Cd2(SeO3)F2 (Pnma) was studied in r2SCAN shifted to the HSE06 gap, where its index of refraction for a-polarized light (589 nm) equals 1.79, its nb(589 nm) equals 1.83 and its refractive index along the c axis at 589 nm equals 1.73.
Within r2SCAN+U, LaAg2CuF8 (P-1) is found to have a number of electrons in occupied 3d states per Cu atom of 9.1, an occupied Cu 3d band center relative to the Fermi level of -3.94 eV, a number of electrons in occupied 2p states per F atom of 5.6 and an occupied F 2p band center relative to the Fermi level of -3.81 eV.
Ba2IrPd3Sb4 (P-4m2) was studied in DFT-r2SCAN, where its ratio of absorption cross-section to particle volume for a small sphere suspended in water at wavelengths of 400 to 700 nm equals 25 μm²/μm³ and its ratio of absorption cross-section to particle volume for a small sphere suspended in water at wavelengths of 700 to 1350 nm equals 7.6 μm²/μm³.
Within DFT-r2SCAN, AgAuGa4 (P4/mmm) is found to have a volume of 19 Å³/atom.
Within DFT-r2SCAN, HfVCAs (P-3m1) is found to have a lightness (L*) of 76, an a* (CIELAB colour) of 1, a yellowness (b*) of 7 and a chroma C* of 7.
Within DFT-r2SCAN, the 99Ru Mössbauer spectrum of Y2RuIrGa (Imm2) is found to have a Ru Mössbauer shift δ (w.r.t. Ru metal) of -0.05 mm/s, a Mössbauer quadrupole coupling of ruthenium of -1.13 mm/s, a Vzz(Ru) of -14.5 ×10²¹ V/m² and a quadrupole asymmetry parameter for ruthenium of 0.35.
La2PtAl3 (R-3m) was studied in DFT-r2SCAN, where its DOS(EF) (with SOC) equals 0.47 per eV per atom and its cohesive energy per atom with spin-orbit coupling (SOC) equals 4.72 eV/atom.
Within r2SCAN+rVV10, Y4Bi2Sb (I-42d) is found to have a magnitude of the Y spin magnetic moment with spin-orbit coupling of 0.34 μ_B and a net spin moment with SOC of 2.83 μB per formula unit.
Rb2NiSnBr6 (Fm-3m) was studied in r2SCAN+U+rVV10, where its energy offset ΔE to the next same-spin valence band equals 0.55 eV.
Within DFT-r2SCAN, BaIrO3 (C2/c) is found to have an unscreened Drude ħω_p of 1.08 eV, a minimum unscreened plasma energy over polarizations of 0.82 eV, an energy of the lowest-lying plasmon of 1.24 eV, a transparency window width above the plasmon energy of 0.00 eV, a total solar absorptance of an opaque surface of 75 % and a T_vis of a 10 nm film of 68 %.
Sr5Pd2Au (I4/mcm) was studied in DFT-r2SCAN, where its volume equals 32 Å³/atom.
Within DFT-r2SCAN, In(HF2)F2 (C2/c) is found to have an Eg (r2SCAN, no SOC) of 5.19 eV.